## InGa2P3 (C2/m), (1 0 0) facet, 11.9 Å thick film
r2SCAN results
ionization potential: 4.8 eV